Computed values

compound	space group	case	functional	remark	conduction band minimum below the vacuum level [eV]
Ga6TeSe3S2	Cm	sheet, 1 layer	LDA	doubtful	4.1
Al5GaSb6(010) slab	Cm	13.2 Å thick layer	vdW-DF2	-	3.9